Simulation summary

Within LAK on r2SCAN geometries, an O atom (bonded to 2 In and 2 Ga; 3.08 Å from the defect) at interstitial H (charge +1; as a hydroxyl; nearest metals Zn at 2.2 Å, In at 2.6 Å, Ga at 2.7 Å, In at 2.8 Å and Ga at 2.9 Å) in InGaZnO$_{4}$ in the amorphous state (remark: such values missed their lab check; a learned potential made the glass) is found to have a ¹⁷O quadrupole coupling C_Q (eQV_zz/h) of -2.54 MHz.